We ran r2SCAN on r2SCAN+rVV10 geometries on a surface O atom (bonded to 3 Hf, and to Cl of the adsorbate; 0.5 Å below the adsorbate-free surface's top heavy atom) beside intact adsorbed ClF3 on pristine (-111) facet of m-HfO2 (adsorbed at a surface density of 0.76 × 10¹⁴ per cm²) (remark: at best metastable, as a reacted form is lower) and found that its Bader effective charge of oxygen in the ground state is -1.12 e and its Bader charge of O with the core hole (hole charge included) is -0.73 e.
When a Sb_Al center in rhombohedral lanthanum aluminium oxide [R-3c] (M_tot = 1 μ_B at q = +1, M_tot = 0 μ_B at q = 0) is calculated with HSE06 + one-dimensional multiphonon theory (remark: one charge is never the lowest (negative U); other routes probably dominate; such values missed their lab check badly, and real capture can be far faster), the direct multiphonon electron capture cross-section at 300 K, charge state +1 is 2.2e-17 cm², the direct multiphonon electron capture cross-section at 150 K, charge state +1 is 5e-17 cm², the direct multiphonon electron capture cross-section at 450 K, charge state +1 is 1.3e-17 cm², the C_n (300 K, direct multiphonon capture, defect charge q = +1 before capture) is 3.4e-10 cm³/s and the activation energy of the electron capture cross-section near 300 K, charge state +1 is -0.03 eV.
When a Nb_Si center in 4H-carborundum (-1 charge state with 2 unpaired electrons, at the Si k site of the 4H polytype, orientationally averaged, excluding scattering by free carriers) is calculated with HSE06 (partly with r2SCAN force constants) + T-matrix and Boltzmann transport (remark: the same calculation in r2SCAN missed its lab check on dopants that give free carriers; the defect's scattering is probably a little low; leaves out scattering by the defect's spin or reorientation; rough, as its electronic state depends on the k-points), the defect concentration for a 10% reduction in lattice thermal conductivity at 300 K is 1.3e+18 per cm³ and the defect concentration for a 50% reduction in lattice thermal conductivity at 300 K is 3.9e+19 per cm³.
When one Sc atom on free-standing monolayer h-BN with a four-atom hole (one N and its three neighbours) whose 6 rim atoms are replaced by O (at the transition state for passing through) is calculated with r2SCAN+rVV10, the deformation energy, E_def, of the 2D sheet is 0.41 eV.
When COOH on Ru(0001) precovered with C8H12 (1,5-cyclooctadiene) at 1.3 per nm² (1.59 nm² cell, cod: 1,5-cyclooctadiene) is calculated with optB88-vdW//rev-vdW-DF2 (remark: the same calculation in rev-vdW-DF2 missed its lab check on clean surfaces; the clean surface's cell may differ in width), the change in E_ads with respect to the pristine surface (positive = less strongly bound) is -0.15 eV.
We ran rev-vdW-DF2 on r2SCAN+rVV10 geometries on the reaction Si-H + HCl → Si-Cl + H2 of one molecule with one Si-H bond in hydrogenated amorphous silicon, with 10% H (modelled as H12Si108) (lowest found in a search over such bonds) (remark: the same calculation in r2SCAN+rVV10 missed its lab check on reaction energies; a learned potential made the glass; some cells of the glass have a lower form) and found that its energy change on reaction (starting from the free gas and the empty glass, by-product lost to the gas phase, negative if energetically favoured) is -0.94 eV.
We ran r2SCAN with HSE06 band edges on Cl on P's site in InAlP2 [P-4m2] and found that its (2+/0) defect level above the top of the valence band is 1.26 eV and its (2+/0) defect level below the bottom of the conduction band is 1.00 eV.
When the reaction Ni(iPr-dad)* → Ni(CH3CH(CH3)NCHCHNC(CH3)CH3)* + H* on Ni/Si-terminated NiSi(010) (axes b < a < c) (iPr-dad: 1,4-diisopropyl-1,4-diazabutadiene) is calculated with RPBE//rev-vdW-DF2 (remark: the surface itself rearranges; may include a sideways shift of the top layer, which this method favours), the forward barrier E_a,fwd, referenced to the adsorbed reactant is 1.00 eV.
We ran optB88-vdW//rev-vdW-DF2 on the SiF2I* → SiF2* + I* step on ZrSi2(021) with Si termination and axes c < a < b (remark: the same calculation in rev-vdW-DF2 missed its lab check) and found that its forward barrier E_a,fwd, referenced to the adsorbed reactant is 0.29 eV.
When a nearest-neighbor Sn_C–H_i pair in cubic diamond (carbon) (M_tot = 1 μ_B at q = 0, M_tot = 0 μ_B at q = -1) is calculated with HSE06 (remark: the pair isn't bound at some charges; from an extrapolated curve; such barriers missed their lab check, and real ones can be far lower), the classical activation energy for electron capture at charge 0, from the CC diagram is 2.03 eV.
When wurtzite GaN with P on 2.08% of the anion sites (stress-free, Ga48PN47 cell, uniform polarization reversal through the layered hexagonal structure) is calculated with r2SCAN (remark: not checked against measurements), the ferroelectric switching barrier is 497.1 meV per formula unit, the energy of the switched state referenced to the as-built state, dopants staying on the same sites is 0.0 meV per formula unit and the half the switched polarization along c is 132.4 μC/cm2.
When an O atom (bonded to 1 In and 2 Ga; 3.73 Å from the defect) at interstitial H (charge -1; as a hydroxyl; nearest metals Ga at 2.4 Å, In at 2.4 Å, Ga at 2.5 Å, Zn at 2.6 Å and Ga at 2.7 Å) in amorphous multicomponent oxide with In, Ga and Zn cations in a mole ratio of 1:4:1 is calculated with r2SCAN (remark: such values missed their lab check; a learned potential made the glass; metals trap two of the electrons, and in HSE06 such forms are almost never as stable as charge +1), the ¹⁷O C_Q is 6.03 MHz and the electric field gradient asymmetry parameter is 0.36.
When Mo(N(CH3)2)4 adsorbed on Si-terminated tetragonal MoSi2(112) precovered with 19.4 Mo per nm² (1.65 nm² cell) is calculated with rev-vdW-DF2, the nearest-neighbor distance from adsorbate Mo to surface Mo is 2.45 angstrom, the d_min(N–Mo), adsorbate N to surface Mo is 2.10 angstrom, the d_min(C–Mo), adsorbate C to surface Mo is 2.48 angstrom, the d_min(H–Mo), adsorbate H to surface Mo is 2.08 angstrom, the longest Mo-N bond length in the adsorbate is 2.31 angstrom and the longest C-N bond length in the adsorbate is 1.48 angstrom.
When an O atom (bonded to 2 In and 2 Zn; 3.75 Å from the defect) at an O vacancy holding two H (charge 0; as two H on metals; the missing O was bonded to 4 In; nearest metals In at 2.1 Å, In at 2.2 Å, In at 2.5 Å, In at 2.5 Å and Ga at 3.6 Å) in amorphous In-Ga-Zn oxide (In:Ga:Zn = 3:1:2) is calculated with r2SCAN (remark: such values missed their lab check; a learned potential made the glass), the ¹⁷O C_Q is 2.63 MHz and the electric field gradient asymmetry parameter is 0.47.
When gaseous SnCl(OH) (name: chloro(hydroxo)tin) is calculated with G0W0@ωB97X-D3(BJ)//ωB97X-D3(BJ) (remark: not checked against measurements), the ionisation energy of occupied level 8, counted from the highest, degenerate levels grouped is 24.3 eV and the ionisation energy of occupied level 9, counted from the highest, degenerate levels grouped is 30.2 eV.
We ran r2SCAN+rVV10 on rev-vdW-DF2 geometries on an ordered monolayer of the alcohol C8H18O (R-OH → RO* + H*, R = octyl, H* on a surface anion) on clean rutile GeO2(110) (grafting density 4.2 molecules/nm², 3 per simulation cell) (remark: not checked against measurements; sensitive to the slab's thickness; protons moved, so the layer isn't quite the equation's product) and found that its energy of reaction per attached molecule starting from the unfunctionalised substrate and the gas (negative if downhill) is -2.09 eV.
When Zr at the coincidence interface of Mo(110) with Si-terminated 3C-SiC(111) (one solute atom per 0.84 nm², matched at 6:5 surface cells, rotated by 19.5°, SiC strained by 2.3% and 0.2%) is calculated with PBEsol (remark: the same calculation in r2SCAN missed its lab check; an idealized interface, with no sites tried inside the SiC; includes a transfer of charge that parted faces wouldn't have), the free-surface minus interface segregation energy per solute atom (Rice-Wang, negative = embrittling), with the solute on the SiC fracture surface is 0.62 eV.
We ran HSE06 on V_O with added H near the a-HfO2/a-InGaZnO4 interface (a-InGaZnO4 side of interface 2, d = 2.0 Å) (remark: one site in one model; a metastable level; the glass itself may hold the carrier; the passivant doesn't stay bonded at the defect; its depth differs with its charge; this method missed its lab check) and found that its defect level (+2/+1) above E_V of a-InGaZnO4 is 2.22 eV.
When a Zn atom (bonded to 4 O at 1.89 to 2.01 Å) in amorphous InGaZnO4 (cooled at 3 K/ps) (defect-free, quenched sample 6) is calculated with r2SCAN with semicore states (remark: such values missed their lab check; a learned potential made the glass; the sign means little, as η is near 1), the ⁶⁷Zn quadrupole coupling C_Q (eQV_zz/h) is 17.5 MHz.
We ran ωB97X-D3(BJ) on the homogeneous gas-phase protolytic reaction between Al(CH3)2Cl and PH3 producing Al(CH3)(PH2)Cl and CH4 and found that its singlet TS entropy relative to isolated reactants (T = 298 K, p = 1 bar) is -152.9 J/(mol K) and its ΔZPE‡ (singlet, relative to separated reactants) is 2.2 kJ/mol.
When a single Sb adatom at an A step (with a square microfacet) of Ni(111) is calculated with transition-state theory on r2SCAN+rVV10 with RPBE's prefactor (remark: this method missed its lab check on barriers; only a scale, as the barrier is under 3 kT), the terrace diffusion hop rate per path at 400 °C is 1.4e+11 s⁻¹.
We ran DD-r2SCAN on a nearest-neighbor B_Si–F_O pair in zircon-type hafnium(IV) silicate (most stable configuration of each charge state) (remark: not checked against measurements) and found that its (+/0) defect level above the top of the valence band is 1.11 eV, its pressure coefficient of ε(+1/0) − E_V is -13 meV/GPa and its d(E_C − E_T)/dp, +1/0 level is 37 meV/GPa.
When one Kr atom in amorphous Zr2Al2O7 is calculated with PBE0-D3(BJ) on r2SCAN+rVV10 geometries (remark: not checked against measurements; a learned potential made the glass; in some cells the gas only turns or shifts at the saddle, or a lower path may be missing, or what the saddle joins is unconfirmed, or the barrier is only a lower bound for its path), the activation energy for permeation, from the gas phase to the top of the easiest path through the glass (median of 5 cells) is 6.02 eV and the diffusion energy barrier ΔE_diff (top of the easiest pathway through the glass, with the lowest-energy site as zero), median value for 5 cells is 4.24 eV.
When Ge-Si bond oxidation in an aqueous medium with H2O2 as the oxidizing agent (SiGe represented by a GeH2(SiH3)-SiH3 cluster) (concerted oxidation pathway, an alternative to the lowest one located, 2 additional explicit waters, etchant concentration 1 mol/L) is calculated with r2SCAN-D4/SMD//B3LYP-D4 (remark: this method missed its lab check; ωB97M-V's barriers for Ge and SiGe are far above those from measured etch rates), the Gibbs energy of activation at 25 °C taken as the largest increase from the reactants or any preceding minimum is 99.2 kJ/mol.
When an individual Sn adatom at the Pt(111) B-step with triangular microfacets is calculated with transition-state theory on PBEsol (remark: the same calculation in r2SCAN+rVV10 missed its lab check on barriers; the prefactor is assumed, and may be tenfold off), the rate constant k(25 °C) per path for descent of the step by the exchange mechanism is 0.20 s⁻¹, the rate constant k(100 °C) per path for descent of the step by the exchange mechanism is 82 s⁻¹, the rate constant k(250 °C) per path for descent of the step by the exchange mechanism is 76000 s⁻¹ and the rate constant k(400 °C) per path for descent of the step by the exchange mechanism is 3.3e+06 s⁻¹.
When F diffusion along the coincidence interface of Cu(111) with N-terminated WC-type TaN(0001) (4:3 coincidence cell, rotation angle 30°, TaN strained by -0.6% and -0.6%) is calculated with PBEsol (remark: the same calculation in r2SCAN missed its lab check; an idealized interface), the E_m of the substitutional F–Cu vacancy pair along [-101] is 0.48 eV and the E_m of the substitutional F–Cu vacancy pair along [1-21] is 0.48 eV.
When Fe on Ga's site next to Li on Ga's site in beta-Ga2O3 [C2/m] (charge -2, spin 5/2, on the Ga site with 6 O at a mean 2.00 Å and the Ga site with 6 O at a mean 2.00 Å, about C1 symmetry, nucleus: Fe with 6 O at 1.86 to 2.24 Å, part of the defect and with the most spin) is calculated with r2SCAN on HSE06 geometries (remark: transition-metal guests' couplings missed their lab check; the orbital term is left out, and may be large), the isotropic component of the ⁵⁷Fe A tensor is -16.6 MHz and the anisotropic ⁵⁷Fe hyperfine coupling constant b (A∥ = a + 2b) is 0.13 MHz.
We ran PBEsol on r2SCAN geometries on a Rh_i center in Ta5N6 [P6_3/mcm] (remark: not checked against measurements) and found that its E_sol(Rh) vs. bulk Rh is 4.05 eV.
When a Gd_Al center in Al7BN8 [Cm] (ordered alloy, Wyckoff position 4b, coordinated by 4 N at an average distance of 1.90 Å) is calculated with G0W0 from r2SCAN + r2SCAN relaxation energies (remark: the carriers may be the host's own; the host's gap may be too narrow; not converged with the cell's size; not checked against measurements; 4f levels left out), the (2+/0) defect level above the top of the valence band is 0.89 eV and the (0/-) defect level above the top of the valence band is 4.77 eV.
When H3PO4 + Sn(OH)3(OSiF3) → SiF3(OP(O)(OH)2) + Sn(OH)4 in water (solutes in molecular (undissociated) form, 1 M in pure water, implicit solvation only) is calculated with PBE0-D3(BJ)/SMD//B3LYP-D4 (remark: checked against only a few measurements), the Δ_rG(25 °C) is 24.7 kJ/mol.
When 3C-SiC (F-43m) with Zn on 3.12% of the Si sites (1.5×10²¹ cm⁻³) (periodic array of neutral dopants, at the undoped r2SCAN lattice, no spin-orbit coupling) is calculated with TASK on r2SCAN geometries (remark: not checked against measurements; its carriers are neither clearly free nor bound; the valence band edge is ill-defined), the energy shift on doping of the lowest component of the split valence band maximum in the minority-spin channel is -0.277 eV, the spectral weight of the lowest VBM-derived level (minority spin) is 54 %, the ΔE_VBM (doped − undoped, 2nd-lowest sublevel, minority spin) is 0.607 eV and the spectral weight of the second-lowest VBM-derived level (minority spin) is 42 %.
When an unsupported 1.34-nm-thick nanosheet with (0001) faces, made of rhenium [P6_3/mmc] (6-layer slab) is calculated with r2SCAN (remark: this method missed its lab check on elements' work functions), the work function is 4.97 eV.